{"formula": "AuCuSn2", "sg": "P-3m1", "case": "(10-10) surface, 14.9 Å film", "xc": "WC", "calculated E_gap [eV]": 0.00}
{"formula": "Ca3H2I4", "sg": "I4/mmm", "case": "(100) surface, 13.4 Å film", "xc": "MACE-MPA-0+D3(BJ) (machine-learned potential)", "E_surf [J m⁻²]": 0.29}
{"formula": "Co3PdSi4", "sg": "#146", "xc": "PBEsol", "DOS within ~0.4 eV of EF [states/eV per atom]": 0.362}
{"formula": "ZnGeAsP", "sg": "#24", "xc": "PBEsol", "remark": "doubtful: it includes the strain energy of another functional's geometry", "E_form [eV per atom]": -0.16}
{"formula": "HfTiO4", "sg": "#11", "case": "phosphorus atom occupying an oxygen lattice site (next to 1 Ti), 1 of 32 replaced", "xc": "PBEsol", "remark": "doubtful", "ΔE_sub [eV]": 6.49}
{"formula": "(110) Ni2MgSn surface", "sg": "#225", "case": "6.5 Å slab", "xc": "PBEsol", "mean distance to the closest neighbouring atom [Å]": 2.555, "slab thickness between the outermost nuclei [Å]": 4.679, "minimum atomic pair distance r_min [Å]": 2.440}
{"formula": "YCu", "sg": "Pm-3m", "xc": "PET-MAD-S 1.6 (machine-learned potential)", "atomic volume [Å³ per atom]": 20.8}
{"formula": "(100) LiAgSe surface", "sg": "#4", "case": "8.2 Å slab", "xc": "PBEsol", "conduction band minimum below the vacuum level [eV]": 3.45}
{"formula": "Si3GeC2", "sg": "#4", "xc": "GFN1-xTB (tight binding)", "atomic volume [Å³ per atom]": 15.6}
{"formula": "InCu7O4", "sg": "#10", "case": "neutral missing copper atom (site 4 of 4), cell size N_atoms = 24", "xc": "PBE", "mean radial displacement of the defect's first coordination shell (positive outward) [Å]": 0.077, "largest host-atom relaxation distance [Å]": 0.305}
{"formula": "orthorhombic CuSe2", "case": "silver atom occupying a copper lattice site, 1 of 8 replaced", "xc": "PBEsol", "DOS within ~0.4 eV of EF [states/eV per atom]": 0.450}
{"formula": "Bi2Sb2SeS3Te2", "case": "sheet", "xc": "WC", "remark": "doubtful", "conduction band minimum below the vacuum level [eV]": 4.72}
{"formula": "thortveitite-type In2Ge2O7", "sg": "#12", "case": "nitrogen atom occupying an oxygen lattice site (site 3 of 3), 1 of 21 replaced", "xc": "HSE06@PBE", "calculated largest spacing between adjacent energy levels near the Fermi level [eV]": 2.993, "calculated HOMO-LUMO energy gap ΔEHL [eV]": 2.993, "total spin magnetic moment of the cell [μB]": 1, "maximum site-projected spin moment [μB]": 0.301, "expt.": "undoped In2Ge2O7 (C2/m): band gap = 4.43 eV"}
{"formula": "Ag2O", "case": "(111) thin film, thickness t ≈ 11 Å", "xc": "HSE06+D3(BJ)", "calculated E_gap [eV]": 1.50}
{"formula": "(100) CsRbO2 surface", "sg": "#44", "case": "8.4 Å slab", "xc": "PBE", "calculated E_gap [eV]": 0.91}
{"formula": "YAlO3", "sg": "#167", "xc": "PBE", "calculated lowest direct bandgap [eV]": 5.184}